Relaxed structures from a DFT study of interstitial B at the Si core of the basal 30° Shockley partial in SiC (P63mc)

They can include metastable forms and reference structures, such as a clean host or a free molecule. Learned potentials proposed many of the starting structures, and made any amorphous part.

The host after the guest has left (448 C and 448 Si atoms), relaxed in r2SCAN:
896
Lattice="19.1785 -20.1684 -0.681 18.2296 20.1684 0.7312 0 0 12.3107" pbc="T T T"
Si 11.87 0.265 0.045
Si 20.815 -2.199 0.134
C 15.397 -0.33 0.086
C 17.271 -17.956 0.189
Si 20.835 -17.332 0.194
C 20.888 -15.442 0.247
C 20.897 -5.353 0.242
Si 19.105 -4.729 0.229
C 19.051 -2.834 0.158
C 24.449 -2.787 0.184
Si 15.493 -2.219 0.192
Si 26.237 -2.117 0.203
C 15.554 -15.434 0.284
Si 19.114 -14.809 0.258
C 19.142 -12.913 0.289
C 24.502 -12.926 0.312
Si 15.586 -12.288 0.324
Si 20.926 -12.289 0.29
C 15.594 -10.403 0.324
C 20.933 -10.398 0.301
Si 17.37 -9.772 0.301
Si 22.714 -9.763 0.322
C 17.363 -7.879 0.283
C 22.706 -7.862 0.316
Si 15.583 -7.26 0.298
Si 20.919 -7.244 0.283
C 15.563 -5.375 0.27
Si 13.783 -4.755 0.31
Si 24.48 -4.689 0.277
C 13.743 -2.862 0.274
Si 10.251 -2.318 0.335
C 13.807 -12.903 0.363
C 10.258 -10.389 0.426
C 26.289 -10.403 0.383
Si 12.038 -9.774 0.375
Si 28.072 -9.768 0.449
C 12.034 -7.892 0.355
Si 10.254 -7.285 0.416
Si 26.286 -7.211 0.39
C 10.25 -5.413 0.42
C 26.283 -5.299 0.356
C 28.068 -7.855 0.475
Si 8.48 -4.784 0.494
Si 29.894 -4.7 0.548
C 8.487 -2.906 0.533
C 31.673 -5.35 0.596
C 29.936 -2.803 0.616
Si 4.999 -2.221 0.648
Si 8.668 0.248 0.59
C 3.22 -2.844 0.664
Si 31.749 -2.187 0.696
C 5.074 -0.327 0.746
Si 3.325 0.313 0.775
Si 35.424 0.321 0.835
C 31.861 -0.293 0.855
Si 30.103 0.352 0.928
C 3.426 2.203 0.871
Si 7.051 2.788 0.936
C 8.848 2.115 0.987
C 30.206 2.241 1.031
Si 33.741 2.846 0.959
C 7.091 4.686 0.994
Si 5.304 5.339 0.962
Si 7.112 7.861 1.039
Si 10.699 5.297 1.12
Si 32.019 5.375 1.068
C 10.691 7.212 1.122
Si 28.475 2.928 1.151
C 28.487 4.803 1.167
Si 26.713 5.415 1.241
C 26.71 7.295 1.231
Si 12.473 7.853 1.204
Si 28.488 7.907 1.172
C 12.465 9.754 1.214
Si 24.927 10.4 1.227
C 24.929 12.281 1.222
Si 12.473 12.923 1.247
C 24.998 2.262 1.312
C 12.498 4.684 1.257
C 23.182 4.754 1.321
Si 16.078 5.35 1.327
Si 21.405 5.373 1.341
C 16.053 7.246 1.282
C 21.384 7.265 1.308
Si 17.829 7.876 1.303
Si 23.154 7.897 1.283
C 17.819 9.766 1.291
C 23.15 9.777 1.264
Si 14.249 10.39 1.26
Si 19.598 10.399 1.291
C 14.254 12.291 1.281
C 19.604 12.293 1.298
Si 17.828 12.915 1.307
Si 23.159 12.909 1.268
C 17.854 14.805 1.338
C 23.175 14.792 1.299
Si 16.082 15.438 1.337
Si 21.411 15.431 1.335
Si 25.113 0.37 1.42
C 14.342 2.19 1.421
C 19.707 2.216 1.428
Si 12.525 2.786 1.352
Si 17.919 2.837 1.426
Si 23.224 2.866 1.369
C 17.866 4.727 1.358
C 16.134 17.334 1.398
Si 17.923 17.964 1.415
C 23.362 -0.288 1.509
Si 19.806 0.321 1.535
C 18.005 19.859 1.492
C 18.059 -0.321 1.575
Si 14.453 0.299 1.599
C 19.931 -17.959 1.718
Si 18.167 -17.329 1.738
C 16.394 -2.846 1.731
C 21.733 -2.819 1.692
Si 18.151 -2.21 1.686
Si 23.505 -2.173 1.684
C 12.664 -0.351 1.693
C 18.216 -15.439 1.792
Si 16.447 -14.805 1.823
Si 21.793 -14.815 1.795
C 21.82 -12.916 1.827
Si 18.253 -12.29 1.833
Si 23.607 -12.293 1.849
C 18.261 -10.401 1.839
Si 20.039 -9.767 1.837
C 14.696 -7.88 1.846
C 20.031 -7.872 1.824
Si 18.249 -7.252 1.816
C 18.226 -5.364 1.78
C 23.583 -5.334 1.815
Si 16.442 -4.739 1.792
Si 21.784 -4.716 1.773
C 27.198 -2.731 1.819
Si 12.829 -2.234 1.806
C 16.472 -12.913 1.854
Si 12.925 -12.274 1.912
C 12.929 -10.397 1.905
C 23.611 -10.396 1.867
Si 14.704 -9.771 1.866
Si 25.395 -9.759 1.912
C 25.389 -7.847 1.919
Si 12.914 -7.266 1.882
Si 23.598 -7.23 1.858
C 12.895 -5.379 1.866
Si 11.115 -4.758 1.942
Si 27.189 -4.658 1.904
C 11.068 -2.832 1.949
Si 9.365 -9.774 1.974
C 9.363 -7.898 1.961
Si 7.59 -7.276 2.021
Si 28.966 -7.225 2.033
C 7.599 -5.4 2.043
C 28.974 -5.321 2.051
Si 5.839 -4.75 2.103
Si 7.666 -2.259 2.115
Si 29.023 -2.148 2.145
Si 32.584 -4.723 2.158
C 5.877 -2.856 2.161
C 32.638 -2.828 2.225
Si 2.348 -2.208 2.214
C 7.827 -0.367 2.193
Si 34.435 -2.201 2.264
C 2.419 -0.313 2.292
Si 0.666 0.319 2.315
Si 6.026 0.287 2.275
C 29.162 -0.262 2.438
C 34.53 -0.306 2.361
Si 32.776 0.331 2.392
C 6.126 2.175 2.442
Si 4.344 2.82 2.428
C 32.85 2.221 2.494
C 4.395 4.713 2.485
Si 9.782 2.727 2.618
Si 31.098 2.864 2.562
C 9.792 4.646 2.623
C 31.128 4.752 2.613
Si 8.002 5.31 2.557
C 8.009 7.222 2.583
C 27.591 2.373 2.701
Si 29.373 5.421 2.685
C 29.378 7.298 2.7
Si 9.793 7.85 2.651
C 9.788 9.756 2.678
Si 11.57 10.393 2.744
Si 25.838 2.929 2.822
C 25.822 4.798 2.8
Si 13.396 5.33 2.798
Si 24.052 5.401 2.844
C 13.376 7.231 2.759
C 18.722 7.255 2.849
C 24.042 7.284 2.82
Si 15.155 7.866 2.809
Si 20.495 7.885 2.845
Si 25.818 7.904 2.776
C 15.145 9.759 2.805
C 20.487 9.771 2.829
C 25.816 9.778 2.757
Si 16.926 10.395 2.828
Si 22.263 10.403 2.808
C 11.57 12.3 2.771
C 16.933 12.291 2.841
C 22.268 12.291 2.81
Si 15.154 12.915 2.829
Si 20.496 12.915 2.838
C 11.608 2.136 2.894
C 22.36 2.23 2.93
Si 15.24 2.824 2.949
C 15.192 4.714 2.866
C 20.529 4.736 2.893
Si 18.747 5.361 2.889
C 15.18 14.807 2.861
C 20.517 14.802 2.868
Si 18.75 15.436 2.886
C 18.795 17.33 2.944
C 25.948 -0.284 2.969
Si 22.458 0.336 3.038
C 17.038 2.206 2.974
Si 20.579 2.847 2.952
C 15.404 -0.334 3.131
C 20.707 -0.31 3.09
Si 17.15 0.311 3.088
Si 27.59 0.554 3.063
C 19.053 -2.833 3.238
Si 20.818 -2.199 3.212
C 17.27 -17.957 3.269
Si 20.837 -17.333 3.269
C 20.889 -15.442 3.324
Si 19.114 -14.809 3.335
C 15.564 -5.376 3.345
C 20.898 -5.353 3.32
Si 19.106 -4.728 3.307
C 13.744 -2.867 3.331
C 24.432 -2.799 3.262
Si 15.492 -2.222 3.257
Si 26.209 -2.137 3.274
Si 11.793 0.255 3.294
C 15.553 -15.434 3.362
C 13.807 -12.903 3.441
C 19.142 -12.913 3.367
C 24.5 -12.923 3.39
Si 15.586 -12.288 3.4
Si 20.926 -12.289 3.367
C 15.593 -10.403 3.399
C 20.933 -10.398 3.379
Si 17.37 -9.772 3.378
Si 22.715 -9.762 3.4
C 12.034 -7.892 3.432
C 17.363 -7.879 3.359
C 22.707 -7.861 3.394
Si 15.584 -7.261 3.375
Si 20.919 -7.244 3.361
C 26.281 -5.299 3.436
Si 13.784 -4.758 3.383
Si 24.474 -4.696 3.355
C 10.258 -10.39 3.505
C 26.289 -10.403 3.46
Si 12.038 -9.774 3.451
Si 28.071 -9.768 3.527
Si 10.254 -7.286 3.484
Si 26.285 -7.211 3.469
C 10.249 -5.416 3.49
C 28.067 -7.855 3.554
Si 8.477 -4.79 3.583
Si 29.896 -4.698 3.62
C 8.475 -2.917 3.644
Si 10.23 -2.316 3.596
C 31.674 -5.35 3.673
C 3.221 -2.844 3.735
C 29.94 -2.801 3.681
Si 5 -2.221 3.717
Si 31.754 -2.191 3.767
C 5.083 -0.326 3.79
Si 3.33 0.312 3.832
Si 8.595 0.263 3.839
C 31.881 -0.297 3.913
Si 35.421 0.321 3.916
C 3.428 2.202 3.946
Si 30.143 0.345 3.987
Si 7.037 2.803 4.021
Si 33.74 2.846 4.038
Si 5.3 5.344 4.041
C 8.813 2.139 4.083
C 30.203 2.243 4.102
C 7.083 4.696 4.073
Si 32.018 5.375 4.147
Si 7.112 7.861 4.116
C 10.219 -0.506 4.158
Si 28.481 2.972 4.219
C 28.491 4.828 4.24
Si 10.701 5.297 4.194
C 10.691 7.212 4.198
C 12.504 4.689 4.328
Si 26.711 5.421 4.318
C 26.709 7.298 4.309
Si 12.474 7.853 4.282
Si 28.489 7.905 4.25
C 12.466 9.753 4.292
C 23.151 9.777 4.343
Si 14.249 10.39 4.338
Si 24.928 10.4 4.304
C 24.93 12.282 4.298
Si 12.473 12.923 4.325
Si 23.16 12.909 4.344
C 24.999 2.253 4.393
Si 12.538 2.796 4.424
Si 23.224 2.865 4.449
C 17.865 4.725 4.436
C 23.183 4.753 4.4
Si 16.077 5.349 4.404
Si 21.405 5.373 4.42
C 16.053 7.245 4.36
C 21.385 7.265 4.386
Si 17.828 7.876 4.381
Si 23.155 7.897 4.361
C 17.819 9.766 4.369
Si 19.597 10.399 4.369
C 14.254 12.291 4.358
C 19.604 12.293 4.376
Si 17.828 12.915 4.385
C 17.853 14.805 4.416
C 23.175 14.793 4.372
Si 16.082 15.439 4.415
Si 21.411 15.432 4.41
Si 25.074 0.353 4.515
C 14.358 2.192 4.493
C 19.705 2.216 4.506
Si 17.916 2.835 4.504
C 16.133 17.334 4.477
Si 17.923 17.964 4.494
C 23.344 -0.297 4.604
Si 19.8 0.32 4.613
C 18.002 19.859 4.574
C 12.848 -0.366 4.75
C 18.043 -0.32 4.653
Si 14.538 0.298 4.661
C 19.935 -17.96 4.796
Si 18.169 -17.329 4.815
C 16.384 -2.842 4.809
C 21.732 -2.822 4.772
Si 18.144 -2.209 4.763
Si 23.502 -2.181 4.767
C 18.217 -15.439 4.869
Si 16.448 -14.805 4.9
Si 21.79 -14.811 4.874
C 16.472 -12.911 4.931
C 21.818 -12.913 4.905
Si 18.253 -12.289 4.911
Si 23.607 -12.293 4.927
C 18.26 -10.401 4.916
C 23.611 -10.396 4.946
Si 14.708 -9.777 4.943
Si 20.039 -9.767 4.915
C 14.706 -7.893 4.923
C 20.03 -7.871 4.901
Si 18.247 -7.252 4.893
Si 23.598 -7.23 4.938
C 12.929 -5.418 4.943
C 18.223 -5.363 4.857
C 23.583 -5.334 4.896
Si 16.437 -4.737 4.87
Si 21.783 -4.717 4.852
C 27.207 -2.721 4.893
Si 12.875 -2.261 4.88
Si 12.925 -12.274 4.991
C 12.929 -10.396 4.983
Si 25.394 -9.759 4.99
C 9.366 -7.89 5.039
C 25.388 -7.847 4.997
Si 12.931 -7.286 4.96
Si 11.155 -4.837 5.016
Si 27.192 -4.654 4.981
C 11.168 -3.008 5.019
Si 9.367 -9.77 5.052
Si 7.589 -7.277 5.1
Si 28.966 -7.223 5.11
C 7.591 -5.405 5.124
C 28.976 -5.317 5.128
Si 5.829 -4.756 5.182
Si 32.582 -4.722 5.236
C 5.844 -2.869 5.241
Si 7.603 -2.251 5.197
Si 29.052 -2.159 5.221
C 32.632 -2.825 5.305
Si 2.356 -2.208 5.291
Si 34.431 -2.201 5.343
C 7.615 -0.357 5.293
C 2.439 -0.313 5.367
C 34.52 -0.306 5.442
Si 0.677 0.318 5.391
Si 5.929 0.303 5.366
Si 27.636 0.55 5.425
C 29.275 -0.293 5.532
Si 32.762 0.33 5.479
C 6.102 2.189 5.523
Si 4.334 2.832 5.508
C 32.845 2.22 5.572
Si 31.093 2.862 5.643
C 4.389 4.721 5.564
Si 8.003 5.311 5.634
Si 9.801 2.741 5.685
C 9.798 4.653 5.7
C 31.126 4.75 5.692
C 8.009 7.222 5.661
Si 9.794 7.849 5.729
C 27.621 2.369 5.783
Si 29.371 5.419 5.772
C 13.375 7.229 5.837
C 29.378 7.296 5.781
C 9.788 9.755 5.756
C 25.817 9.78 5.835
Si 11.57 10.393 5.822
C 11.57 12.301 5.848
C 10.245 -0.515 5.898
Si 25.852 2.918 5.903
C 15.191 4.713 5.947
C 25.828 4.792 5.876
Si 13.394 5.326 5.879
Si 24.055 5.398 5.922
C 18.722 7.256 5.926
C 24.044 7.283 5.898
Si 15.154 7.865 5.887
Si 20.495 7.885 5.923
Si 25.819 7.905 5.854
C 15.144 9.759 5.883
C 20.487 9.771 5.906
Si 16.926 10.394 5.905
Si 22.263 10.404 5.886
C 16.932 12.291 5.919
C 22.269 12.293 5.887
Si 15.153 12.916 5.907
Si 20.497 12.916 5.915
C 15.178 14.808 5.939
C 20.519 14.803 5.946
C 11.639 2.155 5.954
C 22.357 2.23 6.007
Si 15.237 2.823 6.029
Si 20.578 2.848 6.029
C 20.528 4.736 5.97
Si 18.747 5.361 5.966
Si 18.751 15.437 5.964
C 18.8 17.331 6.022
C 26.055 -0.246 6.068
Si 22.447 0.336 6.122
C 17.037 2.206 6.056
C 15.397 -0.33 6.241
C 20.7 -0.311 6.167
Si 11.87 0.265 6.201
Si 17.147 0.312 6.185
C 17.271 -17.956 6.345
Si 20.835 -17.332 6.349
C 19.051 -2.834 6.314
C 24.449 -2.787 6.339
Si 15.493 -2.219 6.347
Si 20.815 -2.199 6.289
C 15.554 -15.434 6.439
C 20.888 -15.442 6.403
Si 19.114 -14.809 6.414
C 19.142 -12.913 6.445
Si 20.926 -12.289 6.445
C 17.363 -7.879 6.439
Si 20.919 -7.244 6.439
C 15.563 -5.375 6.426
C 20.897 -5.353 6.398
Si 19.105 -4.729 6.384
Si 24.48 -4.689 6.433
C 13.743 -2.862 6.43
Si 26.237 -2.117 6.358
C 13.807 -12.903 6.519
C 24.502 -12.926 6.468
Si 15.586 -12.288 6.479
C 15.594 -10.403 6.479
C 20.933 -10.398 6.457
C 26.289 -10.403 6.538
Si 12.038 -9.774 6.53
Si 17.37 -9.772 6.456
Si 22.714 -9.763 6.478
C 12.034 -7.892 6.511
C 22.706 -7.862 6.472
Si 15.583 -7.26 6.453
Si 26.286 -7.211 6.545
C 26.283 -5.299 6.512
Si 13.783 -4.755 6.466
Si 10.251 -2.318 6.491
C 10.258 -10.389 6.582
Si 28.072 -9.768 6.604
C 28.068 -7.855 6.63
Si 10.254 -7.285 6.571
C 10.25 -5.413 6.575
Si 8.48 -4.784 6.649
Si 29.894 -4.7 6.703
C 8.487 -2.906 6.689
Si 8.668 0.248 6.745
C 31.673 -5.35 6.752
C 3.22 -2.844 6.819
C 29.936 -2.803 6.771
Si 4.999 -2.221 6.804
Si 31.749 -2.187 6.852
C 5.074 -0.327 6.902
Si 3.325 0.313 6.931
C 31.861 -0.293 7.01
Si 35.424 0.321 6.99
C 3.426 2.203 7.027
Si 30.103 0.353 7.083
C 8.848 2.115 7.142
Si 7.051 2.788 7.091
Si 33.741 2.846 7.115
C 7.091 4.686 7.149
Si 5.304 5.339 7.118
C 30.206 2.241 7.187
Si 32.019 5.375 7.224
Si 7.112 7.861 7.194
Si 28.475 2.928 7.306
C 28.487 4.803 7.322
Si 10.699 5.297 7.276
C 10.691 7.212 7.277
Si 28.488 7.907 7.327
C 12.498 4.684 7.412
Si 26.713 5.415 7.396
C 16.053 7.246 7.438
C 26.71 7.295 7.386
Si 12.473 7.853 7.36
Si 23.154 7.897 7.438
C 12.465 9.754 7.37
C 17.819 9.766 7.446
C 23.15 9.777 7.42
Si 14.249 10.39 7.416
Si 19.598 10.399 7.446
Si 24.927 10.4 7.382
C 14.254 12.291 7.436
C 24.929 12.281 7.377
Si 12.473 12.923 7.402
Si 23.159 12.909 7.424
C 24.998 2.262 7.467
Si 12.525 2.786 7.508
Si 23.224 2.866 7.524
C 17.866 4.726 7.513
C 23.182 4.754 7.477
Si 16.078 5.35 7.482
Si 21.405 5.374 7.497
C 21.384 7.265 7.464
Si 17.829 7.876 7.459
C 19.604 12.293 7.453
Si 17.828 12.915 7.462
C 17.854 14.805 7.493
C 23.175 14.792 7.454
Si 16.082 15.438 7.492
Si 21.411 15.431 7.491
Si 25.113 0.37 7.575
C 14.342 2.19 7.576
C 19.707 2.216 7.584
Si 17.919 2.837 7.582
C 16.134 17.334 7.553
Si 17.923 17.964 7.57
C 18.005 19.859 7.647
C 18.059 -0.321 7.731
C 23.362 -0.288 7.664
Si 19.806 0.321 7.691
C 21.733 -2.819 7.847
Si 18.151 -2.21 7.841
Si 23.506 -2.173 7.839
C 12.664 -0.351 7.848
Si 14.453 0.299 7.754
C 19.931 -17.959 7.874
Si 18.167 -17.329 7.893
C 18.216 -15.439 7.947
C 18.226 -5.364 7.935
Si 16.442 -4.739 7.947
Si 21.784 -4.716 7.929
C 16.394 -2.846 7.887
Si 16.447 -14.805 7.979
Si 21.793 -14.815 7.951
C 16.472 -12.913 8.009
C 21.82 -12.915 7.982
Si 18.253 -12.29 7.989
Si 23.607 -12.293 8.004
C 18.261 -10.401 7.994
C 23.611 -10.396 8.023
Si 14.704 -9.771 8.021
Si 20.039 -9.767 7.992
C 14.696 -7.88 8.001
C 20.031 -7.872 7.979
Si 12.914 -7.266 8.037
Si 18.249 -7.252 7.971
Si 23.598 -7.23 8.014
C 12.895 -5.379 8.021
C 23.583 -5.334 7.971
C 27.198 -2.731 7.975
Si 12.829 -2.234 7.961
Si 12.925 -12.274 8.068
C 12.929 -10.397 8.061
Si 9.365 -9.774 8.13
Si 25.395 -9.759 8.067
C 9.363 -7.898 8.116
C 25.389 -7.847 8.074
Si 11.115 -4.758 8.097
Si 27.189 -4.657 8.059
C 11.068 -2.832 8.104
Si 7.59 -7.276 8.176
Si 28.966 -7.225 8.188
C 7.599 -5.4 8.199
C 28.974 -5.321 8.207
Si 5.839 -4.75 8.259
Si 32.584 -4.723 8.313
C 5.877 -2.856 8.317
Si 7.666 -2.259 8.27
Si 29.023 -2.147 8.3
C 7.827 -0.367 8.348
C 32.638 -2.827 8.38
Si 2.348 -2.208 8.369
Si 34.435 -2.201 8.419
C 2.419 -0.313 8.447
Si 6.026 0.287 8.43
C 34.53 -0.306 8.517
Si 0.666 0.319 8.47
Si 32.776 0.331 8.548
C 29.162 -0.262 8.593
C 6.126 2.175 8.598
C 32.85 2.221 8.65
Si 4.344 2.82 8.583
C 4.395 4.713 8.641
Si 31.098 2.864 8.717
Si 8.002 5.31 8.713
C 8.009 7.222 8.738
Si 9.782 2.727 8.773
C 9.792 4.646 8.779
C 31.128 4.752 8.768
Si 29.373 5.421 8.841
Si 9.793 7.85 8.806
C 9.788 9.756 8.833
C 27.592 2.373 8.856
C 13.376 7.231 8.914
C 29.378 7.298 8.855
Si 25.818 7.904 8.931
C 25.816 9.777 8.913
Si 11.57 10.393 8.899
C 11.57 12.3 8.926
C 11.608 2.136 9.05
Si 25.838 2.929 8.977
C 15.192 4.714 9.021
C 20.529 4.736 9.048
C 25.822 4.798 8.955
Si 13.396 5.33 8.953
Si 18.747 5.361 9.044
Si 24.052 5.401 9
C 18.722 7.255 9.004
C 24.042 7.284 8.976
Si 15.155 7.866 8.965
Si 20.495 7.885 9.001
C 15.145 9.759 8.961
C 20.487 9.771 8.984
Si 16.926 10.395 8.983
Si 22.263 10.403 8.964
C 16.933 12.291 8.996
C 22.268 12.291 8.965
Si 15.154 12.915 8.985
Si 20.496 12.915 8.993
C 15.18 14.807 9.016
C 20.517 14.802 9.024
Si 18.75 15.436 9.042
C 25.948 -0.284 9.124
C 17.038 2.206 9.13
C 22.361 2.23 9.085
Si 15.24 2.824 9.104
Si 20.579 2.847 9.108
C 18.795 17.33 9.099
C 20.708 -0.31 9.245
Si 17.15 0.311 9.243
Si 22.458 0.336 9.193
Si 27.59 0.554 9.219
C 15.404 -0.334 9.286
C 17.27 -17.957 9.424
Si 20.837 -17.333 9.424
C 19.053 -2.833 9.393
C 24.432 -2.799 9.417
Si 15.492 -2.222 9.413
Si 20.818 -2.198 9.367
Si 26.209 -2.137 9.429
Si 11.793 0.255 9.449
C 15.553 -15.434 9.518
C 20.889 -15.442 9.48
Si 19.114 -14.809 9.491
C 19.142 -12.913 9.522
C 24.5 -12.923 9.545
Si 20.926 -12.289 9.523
C 20.933 -10.398 9.534
Si 17.37 -9.772 9.533
C 17.363 -7.879 9.515
C 22.707 -7.861 9.55
Si 15.584 -7.261 9.53
Si 20.919 -7.244 9.516
C 15.564 -5.376 9.5
C 20.898 -5.353 9.475
Si 13.784 -4.758 9.538
Si 19.106 -4.728 9.462
Si 24.474 -4.695 9.51
C 13.744 -2.867 9.487
C 13.807 -12.903 9.597
Si 15.586 -12.288 9.555
C 15.593 -10.403 9.554
C 26.289 -10.403 9.616
Si 12.038 -9.774 9.606
Si 22.715 -9.762 9.555
C 12.034 -7.892 9.588
Si 10.254 -7.286 9.64
Si 26.285 -7.211 9.624
C 10.249 -5.416 9.646
C 26.281 -5.299 9.591
C 10.258 -10.39 9.66
Si 28.071 -9.768 9.682
C 28.067 -7.855 9.709
Si 8.477 -4.79 9.738
C 31.674 -5.35 9.829
Si 29.896 -4.698 9.776
C 8.475 -2.917 9.799
C 29.94 -2.801 9.836
Si 10.23 -2.316 9.751
C 3.221 -2.844 9.891
Si 5 -2.221 9.873
Si 31.754 -2.191 9.922
C 5.083 -0.326 9.945
Si 3.33 0.312 9.987
Si 8.595 0.263 9.994
C 31.881 -0.297 10.069
Si 30.143 0.344 10.142
Si 35.421 0.321 10.071
C 3.428 2.202 10.101
C 8.813 2.139 10.239
Si 7.037 2.803 10.176
Si 33.74 2.846 10.194
C 7.083 4.696 10.228
Si 5.3 5.344 10.196
C 10.219 -0.506 10.313
C 30.203 2.243 10.258
Si 10.701 5.297 10.35
Si 32.018 5.375 10.302
Si 7.112 7.861 10.271
Si 28.481 2.972 10.375
C 28.491 4.828 10.396
C 10.691 7.212 10.354
Si 12.474 7.853 10.437
Si 28.489 7.905 10.405
C 12.466 9.753 10.448
C 24.999 2.253 10.548
C 12.504 4.689 10.483
Si 26.711 5.421 10.473
C 16.053 7.245 10.515
C 21.385 7.265 10.542
C 26.709 7.298 10.464
Si 17.828 7.876 10.536
Si 23.155 7.897 10.517
C 17.819 9.766 10.524
C 23.151 9.777 10.498
Si 14.249 10.39 10.493
Si 19.597 10.399 10.524
Si 24.928 10.4 10.459
C 14.254 12.291 10.514
C 19.604 12.293 10.531
C 24.93 12.282 10.454
Si 12.473 12.923 10.48
Si 17.828 12.915 10.54
Si 23.16 12.909 10.499
C 23.175 14.793 10.527
C 14.358 2.192 10.649
Si 12.538 2.796 10.579
Si 23.224 2.865 10.605
C 17.865 4.725 10.591
C 23.183 4.753 10.555
Si 16.077 5.349 10.56
Si 21.405 5.373 10.575
C 17.853 14.805 10.572
Si 16.082 15.439 10.571
Si 21.411 15.432 10.566
C 16.133 17.334 10.633
Si 17.923 17.964 10.649
Si 25.075 0.353 10.67
C 19.705 2.216 10.661
Si 17.916 2.835 10.659
C 18.002 19.859 10.73
C 18.043 -0.32 10.808
C 23.345 -0.297 10.759
Si 14.538 0.298 10.817
Si 19.8 0.32 10.768
C 21.732 -2.822 10.927
Si 18.144 -2.209 10.918
Si 23.502 -2.181 10.922
C 12.848 -0.366 10.905
C 19.935 -17.96 10.951
Si 18.169 -17.329 10.97
C 18.217 -15.439 11.025
Si 21.79 -14.811 11.029
Si 18.247 -7.252 11.048
C 18.223 -5.363 11.012
Si 16.437 -4.737 11.025
Si 21.783 -4.717 11.008
C 16.384 -2.842 10.965
C 27.207 -2.721 11.049
Si 12.875 -2.261 11.035
Si 16.447 -14.805 11.056
C 16.472 -12.911 11.087
C 21.818 -12.913 11.06
Si 12.925 -12.274 11.146
Si 18.253 -12.289 11.066
Si 23.607 -12.293 11.083
C 12.929 -10.396 11.139
C 18.26 -10.401 11.072
C 23.611 -10.396 11.101
Si 14.708 -9.777 11.099
Si 20.039 -9.767 11.07
Si 25.394 -9.759 11.145
C 14.706 -7.893 11.079
C 20.03 -7.871 11.056
Si 12.931 -7.286 11.115
Si 23.598 -7.23 11.093
C 12.929 -5.418 11.098
C 23.583 -5.334 11.052
Si 27.192 -4.654 11.136
Si 9.367 -9.77 11.207
C 9.366 -7.89 11.194
C 25.388 -7.847 11.152
Si 11.155 -4.837 11.172
C 11.169 -3.008 11.174
Si 7.589 -7.277 11.255
Si 28.966 -7.223 11.266
C 7.591 -5.405 11.279
C 28.976 -5.317 11.283
Si 5.829 -4.756 11.337
Si 32.582 -4.722 11.392
C 5.844 -2.869 11.396
Si 7.603 -2.251 11.352
Si 2.356 -2.208 11.447
Si 29.052 -2.159 11.377
C 7.615 -0.357 11.449
C 32.632 -2.825 11.46
Si 34.431 -2.201 11.498
C 2.439 -0.313 11.523
Si 0.677 0.318 11.547
Si 5.929 0.303 11.522
C 34.52 -0.306 11.597
Si 32.762 0.33 11.634
Si 27.636 0.55 11.581
C 29.275 -0.293 11.687
C 6.102 2.189 11.678
C 32.846 2.22 11.728
Si 4.334 2.832 11.663
C 4.389 4.721 11.719
Si 9.801 2.741 11.84
Si 31.093 2.862 11.799
C 31.126 4.751 11.847
Si 8.003 5.311 11.789
C 8.009 7.222 11.816
C 27.621 2.369 11.938
C 9.798 4.653 11.855
Si 29.371 5.419 11.927
C 29.378 7.296 11.936
Si 9.794 7.849 11.884
C 9.788 9.755 11.911
C 25.828 4.792 12.031
Si 13.394 5.326 12.034
C 13.375 7.229 11.993
Si 15.154 7.865 12.043
Si 25.819 7.905 12.01
C 15.144 9.759 12.038
C 25.817 9.78 11.991
Si 11.57 10.393 11.977
Si 22.263 10.404 12.041
C 11.57 12.301 12.004
C 22.269 12.293 12.043
C 10.245 -0.515 12.053
C 11.639 2.155 12.109
Si 25.853 2.918 12.058
C 15.191 4.713 12.102
C 20.528 4.736 12.125
Si 18.747 5.361 12.122
Si 24.055 5.398 12.078
C 18.722 7.256 12.082
C 24.044 7.283 12.053
Si 20.495 7.885 12.078
C 20.487 9.771 12.061
Si 16.926 10.394 12.061
C 16.932 12.291 12.074
Si 15.153 12.916 12.062
Si 20.497 12.916 12.071
C 15.179 14.808 12.094
C 20.519 14.803 12.101
Si 18.751 15.437 12.119
C 26.055 -0.247 12.224
C 17.037 2.206 12.212
C 22.357 2.23 12.162
Si 15.237 2.823 12.185
Si 20.578 2.848 12.184
C 18.8 17.331 12.177
C 20.7 -0.311 12.323
Si 17.147 0.312 12.341
Si 22.447 0.336 12.277
